Calculated properties

P at the Σ3(110) twist GB in bcc Mo, solute concentration per unit boundary area: 1.19 nm⁻²
functional: RPBE
remark: the same calculation in r2SCAN missed its lab check
lowest segregation energy E_seg,min with respect to the most stable solute site in bulk Mo (negative if bound): -0.41 eV

(110) surface of ZnF2, ligand transfer F* + AlCl(CH3)2 → Cl* + AlF(CH3)2, which hands Cl to a top Zn atom (originally bonded to 5 F), in-plane supercell area: 1.65 nm2
functional: RPBE//r2SCAN+rVV10
remark: not checked against measurements; the product has a lower form
reaction energy from the separated reactants to the separated products: 0.23 eV
energy of the desorbed gaseous product relative to its adsorbed state: 0.16 eV

2H-MoSe2 in P6_3/mmc, boron interstitial defect
functional: HSE06
remark: a lower state may be missing; this method missed its lab check on levels
zero-phonon line energy E_ZPL for capture of an electron by the defect with charge 0: 0.72 eV
Franck–Condon shift for electron capture at charge 0: 0.32 eV
⟨ħω⟩ (e⁻ capture, initial q = 0): 41 meV
lower-bound estimate of the Huang–Rhys parameter S for electron trapping in charge state 0: 7.7
classical NMP barrier (e⁻ capture, initial charge state 0): 0.13 eV
luminescence peak if a centre of charge 0 captures an electron radiatively: 0.40 eV

dissociation step *CH3OH → *CH3 + *OH on the (111) facet of NiSi terminated by both Ni and Si
functional: optB88-vdW//rev-vdW-DF2
remark: not checked against measurements
reaction energy for separately adsorbed reactants and products: -2.25 eV

gas-phase negative-ion formation process PtCl + e⁻ → Cl⁻ + Pt
functional: B2GP-PLYP-D3(BJ)//ωB97X-D3(BJ)
remark: not checked against measurements; a ground state's spin is unsure
0 K thermochemical limit for the reaction: -0.26 eV

substitutional palladium on an tantalum site in a-Ta36Si14N50, sample mean, one value per site
functional: r2SCAN
remark: not checked against measurements; a learned potential made the glass; the glass settled further at some sites; only 1 site gave a value; sites were chosen for an easy hop of the host's atom
Em into a neighbouring V_Ta: 0.35 eV

wurtzite GaN with Lu on 8.33% of the cation sites, (0001) film at +3% biaxial strain, one quasi-random Ga44Lu4N48 cell, uniform polarization reversal through the layered hexagonal structure
functional: PBEsol
remark: not checked against measurements
switching barrier Eb: 354.2 meV per formula unit
energy difference between the reversed and initial states at fixed dopant positions: 0.1 meV per formula unit
spontaneous polarization Ps (half the switched charge along c): 116.7 μC/cm²

alpha-quartz SiO2 in P3_221, pair made of phosphorus replacing silicon and the oxygen vacancy, N↑ − N↓ equivalent to 1 μB at q = +2 and 0 μB at q = +1, higher-lying local minimum at q = +1
functional: HSE06
mass-weighted displacement ΔQ between charge states +2 and +1: 2.31 amu^½ Å
maximum displacement of any atom between the q = +2 and q = +1 geometries: 0.31 Å